formula, space group, method, largest persistent d-electron local moment in the paramagnet [Bohr magnetons], largest instantaneous d-shell moment m_inst [Bohr magnetons], effective mass enhancement
NiPdSb, No. 216, PBEsol+DMFT, 0.087, 0.969, 1.266